DFT results

- Gd₂RhIr [Fm3̄m, no. 225]: r²SCAN bulk modulus 121 GPa
- Eu₂ScP₂Cl [P3̄m1, no. 164]: r²SCAN bulk modulus 52 GPa
- C14 HfAl₂: r²SCAN bulk modulus 128 GPa
- W₂CoOs₄Ir [Amm2, no. 38]: r²SCAN bulk modulus 379 GPa
- Tl2IrS2Cl [P21/m]: r²SCAN bulk modulus 28 GPa
- LiYGa₄ [P6̄m2, no. 187]: r²SCAN bulk modulus 68 GPa
- EuSc₄S₅ [R3̄m, no. 166]: r²SCAN bulk modulus 94 GPa
- Ni₂ZnP [Pmn2₁, no. 31], without spin polarization: r²SCAN bulk modulus 149 GPa
- CoIn₂ [Fddd, no. 70], without spin polarization: GGA-PBE bulk modulus 88 GPa
- orthorhombic ZnSiN₂ [Pna2₁, no. 33]: GGA-PBE bulk modulus 193 GPa
- OsIr₂PtSi₄ [Pm, no. 6], without spin polarization: r²SCAN bulk modulus 230 GPa
- MgTi₄Pd₄Al [P4/mmm, no. 123]: r²SCAN bulk modulus 127 GPa
- Li₆MgPb₂ [P3m1, no. 156], without spin polarization: r²SCAN bulk modulus 28 GPa
- KTlCl₄ [I4₁/a, no. 88]: r²SCAN bulk modulus 14 GPa
- BaTbCuO2(BO3) [P4bm]: r²SCAN bulk modulus 121 GPa
- Co₂NbSn [Fm3̄m, no. 225]: r²SCAN bulk modulus 188 GPa